Relaxed structures from a DFT study of Se on Si's site at the 90° Shockley partial in Si (Fd-3m)

They can include metastable forms and reference structures, such as a clean host or a free molecule. Learned potentials proposed many of the starting structures, and made any amorphous part.

The defect in the dipole's cell (SeSi575, charge -2, net moment 1.5 μB), relaxed in r2SCAN:
576
Lattice="18.8433 -18.9121 -0.0004 21.0148 18.9121 -0.0003 0 0 15.3992" pbc="T T T"
Si 16.448 -12.996 0.036
Si 23.081 -12.993 0.041
Si 18.663 -12.207 0.032
Si 25.254 -12.159 0.037
Si 11.921 -9.861 0.024
Si 7.481 -6.659 0.042
Si 9.707 -5.788 0.04
Si 30.705 5.771 0.032
Si 32.934 6.649 0.037
Si 26.258 9.059 -0.001
Si 28.497 9.853 0.024
Si 15.159 12.183 0.02
Si 21.758 12.212 0.029
Si 17.338 13.002 0.028
Si 23.973 13 0.038
Si 21.008 -16.153 0.088
Si 16.546 -15.354 0.07
Si 9.701 -3.372 0.061
Si 31.734 -2.869 0.096
Si 5.073 -2.748 0.095
Si 37.923 -0.395 0.14
Si 35.346 2.752 0.079
Si 8.652 2.895 0.124
Si 30.689 3.346 0.052
Si 4.342 3.567 0.092
Si 17.243 15.354 0.077
Si 23.876 15.359 0.076
Si 19.419 16.161 0.076
Si 4.741 -0.392 0.239
Si 2.484 0.401 0.168
Si 35.652 0.394 0.184
Si 31.199 -0.599 0.373
Si 9.104 0.615 0.514
Si 11.367 0.619 1.444
Si 28.972 -0.596 1.497
Si 15.75 -0.401 1.709
Si 26.402 -3.587 1.833
Si 13.148 -3.479 1.828
Si 19.876 -3.546 1.845
Si 28.615 -2.893 1.812
Si 15.443 -2.745 1.829
Si 22.104 -2.735 1.842
Si 22.347 -0.383 1.808
Si 18.005 0.392 1.775
Si 24.575 0.422 1.783
Si 18.293 2.741 1.827
Si 11.782 2.904 1.789
Si 13.997 3.592 1.81
Si 20.525 3.551 1.842
Si 14.057 5.932 1.848
Si 15.283 -9.847 1.924
Si 21.936 -9.846 1.92
Si 28.515 -9.799 1.873
Si 17.513 -9.061 1.916
Si 10.81 -9.03 1.95
Si 24.131 -9.037 1.913
Si 30.728 -6.79 1.871
Si 17.543 -6.699 1.88
Si 24.144 -6.694 1.879
Si 32.902 -5.966 1.949
Si 13.08 -5.859 1.879
Si 19.772 -5.904 1.877
Si 26.349 -5.924 1.861
Si 24.948 2.759 1.851
Si 27.243 3.505 1.861
Si 20.638 5.908 1.873
Si 27.327 5.875 1.896
Si 29.589 6.62 1.95
Si 16.263 6.704 1.866
Si 22.868 6.704 1.883
Si 9.688 6.797 1.866
Si 16.28 9.051 1.899
Si 22.904 9.065 1.916
Si 11.901 9.807 1.873
Si 18.479 9.853 1.912
Si 25.134 9.851 1.928
Si 18.44 12.208 1.948
Si 17.688 -16.146 2.001
Si 19.888 -15.352 2.003
Si 13.08 -13.028 1.966
Si 19.781 -12.997 1.962
Si 15.307 -12.217 1.955
Si 21.979 -12.2 1.959
Si 10.826 -6.626 1.954
Si 6.325 -5.887 1.972
Si 32.838 -3.63 2.004
Si 6.255 -3.514 2.006
Si 34.975 -2.757 2.003
Si 8.473 -2.647 2.02
Si 31.937 2.644 1.999
Si 5.443 2.767 2.026
Si 34.161 3.512 1.993
Si 7.572 3.66 2.036
Si 7.508 5.991 1.968
Si 29.609 9.025 1.95
Si 25.113 12.22 1.958
Si 20.639 13.004 1.956
Si 20.536 15.36 1.995
Si 22.733 16.152 2.006
Si 1.4 -0.401 2.078
Si 34.581 -0.414 2.132
Si 38.999 0.404 2.063
Si 5.815 0.419 2.183
Si 32.277 0.289 2.255
Si 8.094 -0.308 2.374
Si 12.387 -0.305 3.438
Si 27.996 0.316 3.493
Si 25.708 -0.388 3.646
Si 14.677 0.401 3.611
Si 25.396 -2.734 3.749
Si 12.029 -2.648 3.745
Si 19.062 -0.402 3.718
Si 21.299 0.416 3.736
Si 15.005 2.746 3.73
Si 10.779 3.753 3.74
Si 18.628 -9.845 3.846
Si 25.218 -9.823 3.842
Si 14.16 -9.053 3.845
Si 20.842 -9.049 3.84
Si 27.415 -9.049 3.8
Si 14.19 -6.674 3.809
Si 20.868 -6.691 3.805
Si 27.41 -6.729 3.787
Si 29.63 -6.05 3.783
Si 16.439 -5.906 3.801
Si 23.08 -5.884 3.8
Si 29.628 -3.746 3.751
Si 16.54 -3.546 3.762
Si 23.177 -3.528 3.768
Si 18.794 -2.752 3.767
Si 28.376 2.658 3.763
Si 21.604 2.763 3.77
Si 17.227 3.537 3.754
Si 23.858 3.56 3.779
Si 17.33 5.895 3.788
Si 23.971 5.919 3.81
Si 10.782 6.059 3.779
Si 13.002 6.737 3.779
Si 19.545 6.698 3.801
Si 26.221 6.689 3.823
Si 13 9.058 3.799
Si 19.576 9.055 3.832
Si 15.196 9.838 3.829
Si 21.79 9.851 3.844
Si 21.01 -16.152 3.933
Si 16.549 -15.352 3.919
Si 16.45 -12.993 3.885
Si 23.082 -12.992 3.89
Si 18.665 -12.204 3.881
Si 25.255 -12.157 3.886
Si 11.923 -9.855 3.874
Si 7.48 -6.657 3.893
Si 9.707 -5.787 3.89
Si 9.701 -3.371 3.911
Si 31.757 -2.881 3.947
Si 5.075 -2.749 3.942
Si 35.35 2.754 3.926
Si 30.713 3.371 3.898
Si 4.343 3.568 3.939
Si 30.712 5.788 3.885
Si 32.94 6.659 3.887
Si 26.257 9.065 3.853
Si 28.497 9.856 3.876
Si 15.162 12.173 3.865
Si 21.759 12.211 3.875
Si 17.338 13.002 3.876
Si 23.974 12.999 3.886
Si 17.239 15.354 3.917
Si 23.879 15.358 3.921
Si 19.417 16.161 3.924
Si 37.932 -0.395 3.995
Si 2.491 0.403 4
Si 35.665 0.395 4.036
Si 8.651 2.894 3.974
Si 4.745 -0.393 4.079
Si 31.296 -0.601 4.305
Si 9.102 0.614 4.365
Si 29.057 -0.606 5.328
Si 11.364 0.618 5.295
Si 15.746 -0.4 5.564
Si 22.403 -0.383 5.641
Si 17.998 0.395 5.635
Si 24.662 0.412 5.601
Si 11.781 2.904 5.64
Si 28.516 -9.796 5.723
Si 30.729 -6.783 5.717
Si 17.548 -6.695 5.73
Si 24.152 -6.687 5.728
Si 13.08 -5.857 5.73
Si 19.778 -5.9 5.726
Si 26.358 -5.916 5.707
Si 26.417 -3.576 5.677
Si 13.147 -3.478 5.679
Si 19.885 -3.542 5.694
Si 28.635 -2.891 5.656
Si 15.442 -2.744 5.681
Si 22.117 -2.73 5.69
Si 18.29 2.743 5.68
Si 24.97 2.756 5.693
Si 27.267 3.489 5.698
Si 13.995 3.593 5.663
Si 20.522 3.553 5.697
Si 14.056 5.934 5.702
Si 20.636 5.911 5.725
Si 27.337 5.866 5.74
Si 16.263 6.702 5.718
Si 22.866 6.706 5.738
Si 9.688 6.798 5.716
Si 16.282 9.048 5.75
Si 11.9 9.812 5.721
Si 17.701 -16.14 5.846
Si 13.087 -13.019 5.815
Si 19.787 -12.992 5.811
Si 15.314 -12.212 5.805
Si 21.984 -12.195 5.808
Si 15.287 -9.842 5.774
Si 21.941 -9.841 5.769
Si 17.517 -9.057 5.766
Si 10.811 -9.026 5.801
Si 24.137 -9.032 5.762
Si 10.826 -6.623 5.805
Si 32.911 -5.982 5.798
Si 6.323 -5.885 5.822
Si 32.856 -3.651 5.848
Si 34.177 3.522 5.841
Si 7.508 5.992 5.818
Si 29.595 6.626 5.802
Si 29.611 9.03 5.802
Si 22.903 9.068 5.768
Si 18.481 9.85 5.76
Si 25.133 9.853 5.781
Si 18.446 12.203 5.791
Si 25.111 12.222 5.809
Si 20.644 13.001 5.804
Si 20.545 15.356 5.837
Si 19.897 -15.347 5.85
Si 6.253 -3.512 5.856
Si 34.988 -2.762 5.853
Si 8.472 -2.647 5.87
Si 1.43 -0.399 5.916
Si 39.047 0.414 5.891
Si 31.954 2.657 5.852
Si 5.441 2.767 5.875
Si 7.571 3.66 5.885
Si 22.741 16.151 5.851
Si 34.622 -0.414 5.997
Si 5.808 0.419 6.031
Si 8.088 -0.308 6.224
Si 32.335 0.316 6.164
Si 12.381 -0.306 7.289
Si 28.065 0.316 7.353
Si 25.76 -0.389 7.496
Si 14.67 0.401 7.462
Si 27.415 -6.721 7.637
Si 29.635 -6.043 7.634
Si 23.088 -5.878 7.649
Si 29.638 -3.738 7.606
Si 16.545 -3.543 7.611
Si 23.19 -3.522 7.616
Si 18.801 -2.75 7.615
Si 25.414 -2.729 7.598
Si 12.026 -2.649 7.596
Si 19.088 -0.401 7.56
Si 21.34 0.411 7.574
Si 15.004 2.745 7.58
Si 28.397 2.662 7.613
Si 21.615 2.76 7.616
Si 17.224 3.539 7.606
Si 23.873 3.551 7.624
Si 10.778 3.755 7.59
Si 17.329 5.896 7.64
Si 10.782 6.062 7.63
Si 13 6.746 7.631
Si 16.46 -12.985 7.733
Si 23.084 -12.989 7.74
Si 18.674 -12.198 7.731
Si 25.257 -12.154 7.737
Si 11.927 -9.85 7.724
Si 18.634 -9.839 7.695
Si 25.221 -9.819 7.692
Si 14.163 -9.05 7.695
Si 20.848 -9.044 7.69
Si 27.418 -9.042 7.65
Si 7.479 -6.656 7.743
Si 14.192 -6.671 7.659
Si 20.875 -6.686 7.655
Si 16.443 -5.904 7.65
Si 9.706 -5.787 7.741
Si 30.73 3.377 7.749
Si 30.72 5.794 7.738
Si 23.976 5.912 7.657
Si 19.543 6.7 7.652
Si 26.228 6.677 7.67
Si 32.948 6.664 7.737
Si 12.997 9.07 7.652
Si 19.575 9.058 7.683
Si 26.259 9.057 7.701
Si 15.199 9.834 7.681
Si 21.79 9.854 7.695
Si 28.496 9.858 7.726
Si 15.171 12.167 7.715
Si 21.758 12.213 7.727
Si 17.35 12.991 7.722
Si 23.973 13.002 7.738
Si 21.011 -16.151 7.784
Si 16.568 -15.342 7.766
Si 9.699 -3.371 7.762
Si 31.776 -2.89 7.782
Si 5.074 -2.747 7.793
Si 38.008 -0.391 7.819
Si 35.779 0.42 7.837
Si 35.374 2.767 7.769
Si 8.649 2.895 7.824
Si 4.344 3.57 7.79
Si 17.264 15.34 7.753
Si 23.877 15.361 7.773
Si 19.437 16.158 7.767
Si 4.743 -0.391 7.934
Si 2.489 0.403 7.857
Si 31.332 -0.616 8.16
Si 9.098 0.615 8.215
Si 11.361 0.618 9.146
Si 29.09 -0.576 9.242
Si 15.749 -0.401 9.408
Si 26.428 -3.564 9.532
Si 13.147 -3.478 9.528
Si 19.892 -3.539 9.542
Si 28.647 -2.864 9.506
Si 15.443 -2.745 9.528
Si 22.126 -2.728 9.539
Si 22.431 -0.382 9.491
Si 18.004 0.393 9.472
Si 24.705 0.401 9.462
Si 18.293 2.742 9.526
Si 24.978 2.748 9.543
Si 11.78 2.903 9.49
Si 13.994 3.592 9.511
Si 20.525 3.552 9.541
Si 14.056 5.933 9.549
Si 15.291 -9.838 9.623
Si 21.943 -9.838 9.62
Si 28.518 -9.789 9.574
Si 17.52 -9.054 9.616
Si 24.14 -9.026 9.613
Si 30.725 -6.758 9.579
Si 17.551 -6.692 9.579
Si 24.158 -6.681 9.578
Si 32.92 -5.987 9.65
Si 13.08 -5.857 9.579
Si 19.781 -5.897 9.575
Si 26.365 -5.906 9.559
Si 27.277 3.476 9.552
Si 20.637 5.91 9.573
Si 27.34 5.857 9.591
Si 29.594 6.628 9.65
Si 16.263 6.703 9.57
Si 22.868 6.704 9.583
Si 9.689 6.804 9.566
Si 16.282 9.048 9.604
Si 22.903 9.066 9.616
Si 11.899 9.83 9.577
Si 18.481 9.851 9.613
Si 25.134 9.851 9.628
Si 18.446 12.204 9.647
Si 17.702 -16.14 9.7
Si 19.898 -15.346 9.703
Si 13.097 -13.01 9.664
Si 19.788 -12.991 9.663
Si 15.323 -12.207 9.654
Si 21.986 -12.193 9.659
Si 10.811 -9.027 9.651
Si 10.826 -6.623 9.654
Si 6.323 -5.885 9.673
Si 32.891 -3.653 9.672
Si 6.251 -3.512 9.708
Si 35.031 -2.78 9.69
Si 8.47 -2.646 9.721
Si 31.99 2.662 9.696
Si 5.442 2.769 9.726
Si 34.203 3.533 9.69
Si 7.571 3.663 9.736
Si 7.51 5.996 9.668
Si 29.61 9.031 9.651
Si 25.111 12.221 9.658
Si 20.644 13.003 9.657
Si 20.544 15.358 9.693
Si 22.74 16.154 9.705
Si 1.425 -0.397 9.779
Si 34.809 -0.422 9.783
Si 32.611 0.347 9.805
Si 39.039 0.413 9.762
Si 5.807 0.42 9.885
Si 8.087 -0.308 10.075
Si 12.384 -0.306 11.137
Si 28.121 0.285 11.324
Si 14.675 0.4 11.309
Si 12.027 -2.648 11.445
Si 19.08 -0.403 11.4
Si 25.8 -0.393 11.374
Si 21.327 0.412 11.405
Si 15.005 2.745 11.428
Si 10.778 3.755 11.439
Si 18.632 -9.841 11.545
Si 25.225 -9.812 11.542
Si 14.162 -9.053 11.544
Si 20.846 -9.045 11.54
Si 27.424 -9.029 11.501
Si 14.192 -6.673 11.508
Si 20.874 -6.686 11.504
Si 27.419 -6.703 11.492
Si 29.637 -5.993 11.497
Si 16.441 -5.906 11.499
Si 23.088 -5.878 11.499
Si 29.61 -3.667 11.489
Si 16.544 -3.545 11.458
Si 23.195 -3.521 11.467
Si 18.799 -2.751 11.46
Si 25.421 -2.731 11.459
Si 28.391 2.644 11.476
Si 21.614 2.76 11.461
Si 17.227 3.537 11.453
Si 23.87 3.551 11.468
Si 17.33 5.894 11.489
Si 23.975 5.912 11.504
Si 10.782 6.062 11.479
Si 13.001 6.742 11.478
Si 19.545 6.699 11.501
Si 26.227 6.678 11.516
Si 12.999 9.064 11.497
Si 19.576 9.057 11.534
Si 26.259 9.058 11.548
Si 15.198 9.837 11.534
Si 21.79 9.852 11.544
Si 21.011 -16.15 11.637
Si 16.562 -15.348 11.62
Si 16.456 -12.99 11.586
Si 23.086 -12.987 11.591
Si 18.67 -12.201 11.582
Si 25.259 -12.149 11.587
Si 11.926 -9.855 11.574
Si 7.479 -6.657 11.593
Si 9.707 -5.787 11.591
Si 9.7 -3.371 11.611
Si 31.805 -2.964 11.619
Si 5.073 -2.747 11.645
Si 35.367 2.759 11.629
Si 30.717 3.363 11.588
Si 4.345 3.571 11.641
Si 30.721 5.786 11.576
Si 32.946 6.659 11.585
Si 28.496 9.856 11.576
Si 15.168 12.174 11.576
Si 21.758 12.212 11.578
Si 17.347 12.994 11.579
Si 23.973 13.001 11.588
Si 17.259 15.344 11.624
Si 23.877 15.36 11.625
Si 19.432 16.161 11.626
Si 37.981 -0.391 11.697
Si 2.486 0.404 11.716
Si 35.737 0.409 11.743
Si 8.65 2.895 11.674
Se 31.483 -0.573 11.75
Si 4.741 -0.391 11.788
Si 9.1 0.615 12.065
Si 11.364 0.618 12.994
Si 15.751 -0.401 13.256
Si 22.393 -0.383 13.326
Si 18.006 0.393 13.319
Si 24.647 0.406 13.285
Si 11.781 2.903 13.339
Si 28.516 -9.793 13.422
Si 30.722 -6.774 13.42
Si 17.546 -6.698 13.429
Si 24.147 -6.691 13.429
Si 13.08 -5.858 13.428
Si 19.775 -5.902 13.424
Si 26.35 -5.916 13.416
Si 26.419 -3.58 13.393
Si 13.148 -3.479 13.377
Si 19.884 -3.544 13.389
Si 28.615 -2.825 13.415
Si 15.443 -2.745 13.377
Si 22.116 -2.731 13.384
Si 29.01 -0.524 13.352
Si 18.293 2.741 13.375
Si 24.966 2.749 13.39
Si 27.263 3.486 13.399
Si 13.996 3.591 13.36
Si 20.526 3.551 13.389
Si 14.057 5.932 13.398
Si 20.638 5.909 13.422
Si 27.334 5.862 13.438
Si 16.263 6.702 13.419
Si 22.868 6.703 13.432
Si 9.688 6.801 13.415
Si 11.9 9.819 13.418
Si 13.078 -13.034 13.516
Si 19.784 -12.994 13.513
Si 15.307 -12.222 13.505
Si 21.982 -12.198 13.509
Si 15.282 -9.849 13.473
Si 21.938 -9.844 13.469
Si 17.513 -9.061 13.465
Si 10.81 -9.03 13.5
Si 24.133 -9.034 13.463
Si 10.826 -6.625 13.504
Si 32.901 -5.964 13.496
Si 6.323 -5.885 13.523
Si 31.923 2.645 13.538
Si 34.163 3.5 13.54
Si 7.509 5.994 13.517
Si 29.593 6.616 13.496
Si 16.282 9.048 13.454
Si 29.611 9.023 13.498
Si 22.903 9.065 13.465
Si 18.48 9.851 13.463
Si 25.134 9.851 13.476
Si 18.444 12.205 13.502
Si 25.111 12.221 13.508
Si 20.642 13.002 13.508
Si 20.54 15.358 13.548
Si 17.696 -16.143 13.555
Si 19.893 -15.349 13.554
Si 32.863 -3.622 13.58
Si 6.252 -3.512 13.558
Si 35.002 -2.759 13.55
Si 8.471 -2.646 13.571
Si 1.416 -0.4 13.636
Si 34.612 -0.417 13.649
Si 39.026 0.41 13.627
Si 5.442 2.768 13.577
Si 7.571 3.662 13.586
Si 22.737 16.152 13.557
Si 5.808 0.42 13.736
Si 32.312 0.304 13.848
Si 8.089 -0.308 13.926
Si 12.387 -0.306 14.986
Si 27.817 0.343 15.144
Si 14.678 0.4 15.158
Si 27.405 -6.733 15.338
Si 29.624 -6.061 15.342
Si 16.44 -5.907 15.349
Si 23.074 -5.889 15.35
Si 29.617 -3.762 15.313
Si 16.543 -3.546 15.308
Si 23.166 -3.535 15.319
Si 18.798 -2.752 15.311
Si 25.38 -2.745 15.306
Si 12.029 -2.649 15.294
Si 19.076 -0.403 15.253
Si 25.597 -0.392 15.251
Si 21.32 0.412 15.261
Si 15.006 2.744 15.277
Si 28.338 2.658 15.339
Si 21.609 2.759 15.313
Si 17.228 3.536 15.303
Si 23.864 3.553 15.318
Si 10.78 3.755 15.288
Si 17.331 5.893 15.339
Si 10.783 6.062 15.328
Si 13.002 6.742 15.326
Si 12.999 9.064 15.345
Si 18.626 -9.848 15.395
Si 25.215 -9.825 15.392
Si 14.157 -9.057 15.394
Si 20.84 -9.052 15.389
Si 27.413 -9.051 15.351
Si 14.189 -6.676 15.358
Si 20.863 -6.695 15.355
Si 23.974 5.913 15.353
Si 19.545 6.698 15.35
Si 26.224 6.682 15.366
Si 19.576 9.056 15.384
Si 15.194 9.844 15.378
Si 21.79 9.852 15.394
